Computed values

DFT (PBE) run on ordered Si0.5Ge0.5 (Iba2, No. 45) finished: unit-cell edge length a = 6.842 Å, unit-cell parameter b = 6.843 Å, lattice parameter c = 6.842 Å
PW91 run on PbSi2C3 (Imm2, No. 44), (100) slab, d_slab = 8.2 Å (remark: doubtful: it includes the strain energy of another functional's geometry) finished: surface formation energy = 2.12 J m⁻²
DFT (PBE) run on TiWC (P3m1, No. 156), (11-20) slab, d_slab = 4.5 Å finished: WF = 3.60 eV
revTPSS run on In2AlN3 (Imm2, No. 44), (010) slab, d_slab = 5.1 Å finished: ionization potential = 4.62 eV
DFT (PBE) run on titanium monoarsenide (P6_3/mmc, No. 194), (11-20) slab, d_slab = 7.3 Å finished: WF = 4.38 eV
DFT (PBEsol) run on PdTeSe (P3m1, No. 156), substitutional P impurity at the Se site (P_Se), with 25% phosphorus finished: unit-cell edge length a = 3.891 Å, lattice parameter c = 4.790 Å, average nearest-neighbor distance at the 3-coordinate dopant site = 2.465 Å, relative change in volume per atom = -2.601 %
DFT (PBEsol) run on ordered In0.5Sc0.5N (Cm, No. 8), neutral Sc vacancy defect (Vac_Sc) (site 2 of 3), 36-atom supercell, referenced to the pure elements finished: defect formation energy = 10.36 eV
DFT (PBEsol) run on ordered Ga1.5Al0.5O3 (Cm, No. 8), neutral O vacancy defect (Vac_O) (site 5 of 6), 30-atom supercell, referenced to the pure elements finished: defect formation energy = 4.37 eV
DFT (PBE) run on Se8Cl (C2, No. 5), far configuration (remark: doubtful) finished: energy of the pair relative to the two isolated defects = -0.751 eV
r2SCAN meta-GGA run on calcium metavanadate (C2/m, No. 12), (110) slab, d_slab = 3.5 Å finished: calculated energy gap = 2.92 eV
DFT (PBE) run on CdZn4S4Te (Cm, No. 8), substitutional Ga impurity at the Zn site (Ga_Zn) (site 2 of 4), 1 of 12 replaced (remark: doubtful: the moment doesn't fit the electron count, so bands are partly filled on this k-mesh) finished: total magnetization of the cell = 0.789 Bohr magnetons, largest atomic spin magnetic moment = 0.212 Bohr magnetons
SevenNet-0 (machine-learned potential) run on Ti2Mo2CN (Imm2, No. 44), (100) slab, d_slab = 8.4 Å finished: surface formation energy = 1.85 J m⁻²
PET-MAD-S 1.6 (machine-learned potential) run on CsKPdF6 (F-43m, No. 216) finished: bulk modulus K = 20 GPa
PBEsol+D3(BJ) run on tetragonal silicon(IV) sulfide, (110) slab, d_slab = 14.0 Å finished: calculated minimum direct band gap = 2.476 eV
HSEsol run on PbSiCS (R3m, No. 160), nanosheet, 2 ML (remark: doubtful) finished: electron affinity = 3.73 eV
r2SCAN meta-GGA run on ordered W0.6Mo0.4 (Fmmm, No. 69) finished: V/N = 15.8 A^3/atom
HSE03 run on Te2Se (C2, No. 5), (100) slab, d_slab = 7.2 Å finished: calculated minimum direct band gap = 1.199 eV
DFT (PBE) run on FeNiGeSi (P2_1, No. 4) finished: unit-cell edge length a = 4.549 Å, unit-cell parameter b = 4.602 Å, lattice parameter c = 4.571 Å, crystallographic density Dx = 7.470 g/cm3, average nearest-neighbor distance ⟨dNN⟩ = 2.350 Å, lattice angle β of the conventional cell = 91.05 °
revPBE run on rock-salt ScBi (Fm-3m), (110) surface, 6.3 Å film finished: calculated energy gap = 0.00 eV
DFT (PBE) run on NaLiAl2O4 (C2/m, No. 12), (010) slab, d_slab = 5.7 Å finished: electron affinity = 2.03 eV
DFT (PBE) run on WAlN2 (P3m1), (11-20) surface, 6.0 Å film finished: calculated minimum direct band gap = 0.406 eV
PET-MAD-S 1.6 (machine-learned potential) run on TaNbAsP (Imm2, No. 44), (010) slab, d_slab = 10.2 Å finished: surface formation energy = 2.60 J m⁻²
BLYP run on FeCoPt2 (Pmmm, No. 47) finished: D(E) averaged from about 0.2 eV below to about 0.2 eV above EF = 0.997 states/eV per atom, Fermi-surface average of vF = 3.098 10⁵ m/s, spin polarisation near the Fermi level = -62.39 %, largest atomic spin magnetic moment = 2.970 Bohr magnetons
DFT (PBE) run on Ga3AsSb2 (P3m1, No. 156), substitutional Sn impurity at the Ga site (Sn_Ga) (next to 1 As and 3 Sb), 1 of 12 replaced finished: D(E) averaged from about 0.4 eV below to about 0.4 eV above EF = 0.127 states/eV per atom
EAM (force field) run on Fe3Ni (Cmmm, No. 65), (010) slab, d_slab = 5.8 Å finished: surface formation energy = 1.61 J m⁻²
r2SCAN meta-GGA run on carbon (I4_1/amd, No. 141), neutral O in an interstitial position (O_i), 32-atom simulation cell, -1% equibiaxial strain parallel to (001) finished: calculated largest gap near EF = 4.061 eV, calculated E_gap (HOMO-LUMO) = 4.061 eV; vs observed: undoped C (diamond, Fd-3m): band gap 5.5 eV (300 K)
DFT (PBEsol) run on Li3Sc (Immm, No. 71) finished: V/N = 20.2 A^3/atom
MACE-MPA-0 (machine-learned potential) run on sphalerite zinc telluride, neutral interstitial Te (Te_i), 32-atom host supercell, Te-rich regime finished: defect formation energy = 2.51 eV
HSEsol run on In4AlGaAs4Sb2 (C2, No. 5) (remark: doubtful: it includes the strain energy of another functional's geometry) finished: energy of mixing ΔE_mix (reference states: In2AlAs2Sb and In2GaAs2Sb, both in space group Imm2) = 0.642 meV/atom
PET-OMat-S (machine-learned potential) run on ordered Ga0.875Al0.125N (Cm, No. 8), substitutional P impurity at the N site (P_N) (site 2 of 6), 1 of 24 replaced finished: substitution energy = 2.20 eV
GFN1-xTB (tight binding) run on ordered Si0.5Sn0.25Ge0.25 (P-4m2, No. 115) finished: G_VRH = 29.39 GPa, Hill-averaged Young's modulus = 77.87 GPa, energy of mixing ΔE_mix (reference states: SiSn and SiGe, both in space group F-43m) = -130.1 meV/atom, Poisson's ratio νH in the Hill approximation = 0.325, isotropic aggregate VP = 5.243 km/s, S-wave velocity of the polycrystalline material = 2.671 km/s
DFT-LDA run on In3GaSbP3 (R3m), Cd substituting for Ga, 1 in 4 (remark: doubtful) finished: substitution energy = 0.74 eV